[r2SCAN] SrMgPd (space group Pnma, #62): magnetic moment = 0.00 μB/atom
[r2SCAN] Na3BO3 (trisodium orthoborate) (space group P63/m, #176), (0001) face: ionization potential (IP) = 4.80 eV